Simulation summary

## SnS2, sheet, two layers, turned 180°, S over a deeper S
r²SCAN+D3(BJ) results
calculated min. direct gap: 2.086 eV

## PtSSe, two-dimensional crystal, parallel-stacked bilayer, Se on top of S
LDA (VWN) results
calculated min. direct gap: 0.962 eV

## WS2, sheet, two layers, turned 180°, S over W
optB88-vdW results
calculated min. direct gap: 1.786 eV

## PtO2, sheet, two layers, parallel, O over O
HSE06@PBE results
calculated min. direct gap: 3.533 eV

## Ge₂Sb₂S₅, two-dimensional crystal, parallel-stacked bilayer, S on top of Sb
rev-vdW-DF2 results
calculated min. direct gap: 0.545 eV

## GaInS₂, two-dimensional crystal, parallel-stacked bilayer, S on top of Ga
HSE06+D3(BJ) results
calculated min. direct gap: 2.319 eV

## Sb₂Se₃, two-dimensional crystal, 180°-twisted bilayer, Se-on-Se stacking
optB88-vdW results
calculated min. direct gap: 0.611 eV

## CdInAlS4, sheet
HSE06@PBE results
calculated min. direct gap: 2.048 eV